Compound & Space group & System & Functional & Remark & Result \\
\hline
TlInCd2F4Cl2 & I4mm & P = 1 GPa & HSE & - & calculated energy band gap 2.47 eV \\
Ti3S3Se2Te & R3 & +3.6% uniaxial strain along [0001] & LDA & - & volume per atom 20.5 Å³/atom \\
ordered GaTe0.25Se0.25S0.5 & R3m & - & r2SCAN+D4 & doubtful: it includes the strain energy of another functional's geometry & enthalpy of formation -0.63 eV atom⁻¹ \\
ordered In0.25Ga0.25Al0.5N & C2/m & P = 8 GPa & GGA-PBEsol & - & volume per atom 9.4 Å³/atom \\
ZnThBr6 & C2/m & - & TASK & - & harmonic average of the effective mass of holes over crystal directions 1.736 m_0 \\
BaBe2As2 & I4/mmm & - & MACE-MPA-0 (machine-learned potential) & without LO-TO splitting & highest phonon wavenumber at q = 0 (without LO–TO splitting) 544 1/cm \\
ordered Cd0.5Zn0.5Se0.5Te0.5 & P3m1 & biaxial ε∥ = -3%, (0001) plane & HSE & - & calculated minimum direct energy gap 0.930 eV; energy relative to the unstrained structure 14.82 meV/atom; mean in-plane stress (negative in compression) -2.830 GPa \\
CaMg7O8 & P3m1 & - & GGA-PBEsol & - & bulk modulus B 97 GPa \\
TaCoGe & P4/nmm & uniaxial strain ε = -0.75% along [001] & r²SCAN & - & lowest optical phonon frequency at Γ (imaginary shown as negative) 92.76 1/cm \\
RbAlSi & P63/mmc & cell parameters taken from KAlSi & GGA-PBEsol & - & lowest optical phonon frequency at Γ (imaginary shown as negative) 62.17 1/cm \\
Ru3As7P5 & P1 & +3% [010] uniaxial strain, lateral dimensions fixed & TASK & - & calculated minimum direct energy gap 1.344 eV \\
B3 magnesium selenide & - & - & MACE-MPA-0 (machine-learned potential) & - & volume per atom 27.1 Å³/atom \\
YScCSe & P-3m1 & - & BEEF-vdW & - & volume per atom 18.5 Å³/atom \\
ScAl3N4 & Pm & +2% biaxial strain in the (100) plane & r²SCAN & - & d_max from N to its first coordination shell 2.164 Å; relative change in the (100) interplanar spacing -2.024 % \\
In4GeSb2S & I-42m & - & mBEEF & - & volume per atom 31.6 Å³/atom \\
ordered CdS0.2Se0.2Te0.6 & R3m & +1.6% [0001] uniaxial strain, lateral dimensions fixed & PET-OMAD-S (machine-learned potential) & - & lowest optical phonon frequency at Γ (imaginary shown as negative) 20.82 1/cm \\